formula, symmetry, functional, remark, highest phonon wavenumber at q = 0 (without LO–TO splitting) [1/cm]
tetragonal CdZn2SeTe2, I-4m2, Stillinger-Weber (force field), without LO-TO splitting, 302
CsSnFBr2, P21/m, DFT-PBEsol, without LO-TO splitting, 422